Simulation summary

Task: estimate the DFT-r2SCAN result for CoPd3Au2Sn8 (Pm).
Answer: lattice constant a 7.501 Å, lattice constant b 4.311 Å, lattice constant c 9.531 Å, density 9.607 g/cm³, mean distance to the nearest neighbour 2.691 Å and β of the conventional cell 105.1 °

Task: estimate the PET-OMat-S (machine-learned potential) result for TaMnCu6 (P4/mmm).
Answer: formation energy 0.2 eV/atom

Q: What does MACE-MPA-0 (machine-learned potential) give for RhPt8 (I4/mmm)?
A: The lowest optical phonon at the zone centre (negative if imaginary) is 86.17 cm⁻¹.

Task: estimate the PBEsol0 result for orthorhombic C3H3IO2 (Cmce) (P = 2 GPa).
Answer: theoretical smallest direct gap 4.034 eV

Task: estimate the PET-MAD-S 1.6 (machine-learned potential) result for LiGeBiSe3 (Pm).
Answer: volume 24 Å³/atom

Task: estimate the DFT (LDA) result for monoclinic WIr2 (C2/m).
Answer: formation energy -0.2 eV/atom

Task: estimate the N12 result for rhombohedral Zr3MoSe6 (R-3).
Answer: net magnetic moment 0.1 μB/atom

Task: estimate the DFT-r2SCAN result for tetragonal MgFePd6 (P4/mmm) ((001) in-plane biaxial strain of +1%).
Answer: density of states within about 0.2 eV of the Fermi level 0.746 states/eV per atom, spin polarisation near the Fermi level -27.09 % and largest spin moment on one atom 3.456 μB

Task: estimate the RS-DDH result for tetragonal Y2SiMoO8 (I-4).
Answer: theoretical smallest direct gap 4.468 eV

Q: What does DFT-PBEsol give for monoclinic In3GaAl2N6 (Pm) (Pm chemical order, 50% hetero-pairs)?
A: The theoretical band gap is 0.8 eV.

Task: estimate the DFT-HSE06 result for cubic PdAg (Fd-3m).
Answer: volume 16 Å³/atom

Task: estimate the r²SCAN+SOC result for tetragonal CsFe2As2 (I4/mmm).
Answer: net magnetic moment 0.5 μB/atom

Q: What does rev-vdW-DF2 give for Sn2S3Se (P-1) (-3.6% biaxial strain in the (001) plane)?
A: The volume is 23 Å³/atom.

Q: What does optPBE-vdW give for monoclinic Ba3Ag2P4 (C2/m)?
A: The volume is 26 Å³/atom.

Q: What does SevenNet-l3i5 (machine-learned potential) give for rhombohedral VMo2C2 (R-3m)?
A: The volume is 11 Å³/atom.

Task: estimate the DFT (LDA) result for hexagonal ZrNi2Zn3 (P6/mmm) (remark: doubtful: it includes the strain energy of another functional's geometry).
Answer: formation energy -0.4 eV/atom